Relaxed structures from a DFT study of these cases:
- Ge in place of one Si atom in the top plane of the Si/Ti-terminated Ti5Si3(0001) surface
- Ge in place of one Si atom 2.6 Å below the Si/Ti-terminated Ti5Si3(0001) surface
- Ge in place of one Si atom 5.1 Å below the Si/Ti-terminated Ti5Si3(0001) surface

They can include metastable forms, forms that only their symmetry keeps from distorting, and reference structures, such as a clean host or a free molecule. Many lattices were held, and may come from another functional. Learned potentials proposed many of the starting structures, and made any amorphous part.

A slab (1 Ge, 17 Si and 28 Ti atoms), relaxed in rev-vdW-DF2 with the first 16 atoms held:
46
Lattice="7.4436 0 0 -3.7218 6.4463 0 0 0 26.3" pbc="T T F"
Si 2.915 0 5.5
Ti 5.585 0 5.5
Ti 0.929 1.609 5.5
Si -1.458 2.524 5.5
Si 2.264 3.922 5.5
Ti -2.793 4.837 5.5
Ti 3.722 2.149 6.776
Ti 0 4.298 6.776
Ti 1.858 0 8.052
Si 4.529 0 8.052
Ti -0.929 1.609 8.052
Si 1.458 2.524 8.052
Si -2.264 3.922 8.052
Ti 2.793 4.837 8.052
Ti 3.722 2.149 9.328
Ti 0 4.298 9.328
Si 2.924 0 10.604
Ti 0.923 1.596 10.598
Si -1.461 2.53 10.601
Si 2.26 3.914 10.604
Ti -2.799 4.849 10.604
Ti 1.878 6.446 10.598
Ti 3.724 2.15 11.874
Ti -0.002 4.296 11.874
Si 1.462 2.528 13.145
Si 0.802 6.445 13.145
Ti -0.924 1.601 13.156
Si -2.26 3.914 13.159
Ti 2.798 4.842 13.165
Ti -1.87 6.445 13.165
Ti 3.718 2.144 14.427
Ti 0.006 4.298 14.427
Ti 0.923 1.584 15.681
Si -1.467 2.541 15.673
Si 2.251 3.891 15.702
Ti -2.803 4.856 15.701
Si -0.772 6.443 15.703
Ti 1.889 6.439 15.681
Ti 3.738 2.156 17.145
Ti -0.014 4.287 17.145
Ti 1.902 0.012 18.084
Ti -0.929 1.61 18.063
Ti 2.76 4.805 18.084
Si 1.442 2.491 18.262
Si 0.844 6.443 18.261
Ge -2.283 3.954 18.399

A slab (1 Ge, 17 Si and 28 Ti atoms), relaxed in rev-vdW-DF2 with the first 16 atoms held:
46
Lattice="7.4436 0 0 -3.7218 6.4463 0 0 0 26.3" pbc="T T F"
Si 2.915 0 5.5
Ti 5.585 0 5.5
Ti 0.929 1.609 5.5
Si -1.458 2.524 5.5
Si 2.264 3.922 5.5
Ti -2.793 4.837 5.5
Ti 3.722 2.149 6.776
Ti 0 4.298 6.776
Ti 1.858 0 8.052
Si 4.529 0 8.052
Ti -0.929 1.609 8.052
Si 1.458 2.524 8.052
Si -2.264 3.922 8.052
Ti 2.793 4.837 8.052
Ti 3.722 2.149 9.328
Ti 0 4.298 9.328
Si 2.923 0 10.598
Ti 5.601 0 10.599
Ti 0.922 1.597 10.6
Si 5.981 2.531 10.604
Si 2.259 3.915 10.604
Ti -2.8 4.849 10.601
Ti 3.719 2.149 11.875
Ti -0.003 4.297 11.875
Ti 1.842 0 13.135
Si 4.524 0 13.141
Ti 6.514 1.605 13.169
Si 1.458 2.527 13.152
Si -2.263 3.919 13.153
Ti 2.792 4.841 13.169
Ti 3.72 2.162 14.426
Ti -0.001 4.284 14.426
Ge 2.931 -0.001 15.699
Ti 5.62 -0.001 15.7
Ti 0.893 1.607 15.698
Si 5.958 2.553 15.705
Si 2.237 3.893 15.706
Ti 4.615 4.838 15.699
Ti 3.724 2.157 17.17
Ti 0 4.288 17.17
Ti 6.501 1.627 18.085
Ti 2.779 4.816 18.086
Ti -1.835 6.445 18.121
Si 1.437 2.485 18.292
Si -2.285 3.961 18.294
Si 0.852 6.445 18.309

A slab (1 Ge, 17 Si and 28 Ti atoms), relaxed in rev-vdW-DF2 with the first 16 atoms held:
46
Lattice="7.4436 0 0 -3.7218 6.4463 0 0 0 26.3" pbc="T T F"
Si 2.915 0 5.5
Ti 5.585 0 5.5
Ti 0.929 1.609 5.5
Si -1.458 2.524 5.5
Si 2.264 3.922 5.5
Ti -2.793 4.837 5.5
Ti 3.722 2.149 6.776
Ti 0 4.298 6.776
Ti 1.858 0 8.052
Si 4.529 0 8.052
Ti -0.929 1.609 8.052
Si 1.458 2.524 8.052
Si -2.264 3.922 8.052
Ti 2.793 4.837 8.052
Ti 3.722 2.149 9.328
Ti 0 4.298 9.328
Ti 5.596 0.001 10.606
Ti 0.923 1.6 10.605
Si -1.459 2.528 10.594
Si 2.263 3.917 10.606
Ti -2.803 4.854 10.576
Si -0.802 6.445 10.606
Ti 3.714 2.142 11.875
Ti 0.009 4.301 11.875
Ti 1.856 0.027 13.173
Si 4.515 0.006 13.16
Ti -0.917 1.588 13.169
Si 1.459 2.539 13.16
Ge -2.269 3.93 13.159
Ti 2.77 4.852 13.173
Ti 3.713 2.142 14.446
Ti 0.01 4.301 14.446
Ti 0.92 1.59 15.7
Si -1.47 2.546 15.719
Si 2.251 3.895 15.713
Ti -2.807 4.861 15.736
Si -0.778 6.444 15.712
Ti 1.884 6.445 15.7
Ti 3.726 2.151 17.166
Ti -0.005 4.295 17.166
Ti -0.94 1.627 18.095
Ti 2.778 4.806 18.1
Ti -1.83 6.443 18.099
Si 1.438 2.485 18.29
Si -2.284 3.956 18.312
Si 0.85 6.443 18.29
